First-principles data

Cu(100) (clean surface), surface Cu atom (bonded to 8 Cu, and to 2 C and Co of the adsorbate; 0.1 Å above the adsorbate-free surface's top heavy atom) beside the adsorbed product of the step CoCp(CO)2 → Co(C5H5)(CO)* + CO*, surface coverage 0.99 nm⁻² by PBEsol ΔSCF on r²SCAN+rVV10 geometries (remark: its lab check passed, but had no case like this; the product may have lower forms) -> Cu 2p3/2 BE (vs. E_F, one-point calibration to experiment) 932.73 eV, XPS chemical shift of Cu 2p3/2 from the substrate component -0.08 eV